Q: What does WC give for half-Heusler FeTaSb?
A: The volume is 17 Å³ per atom.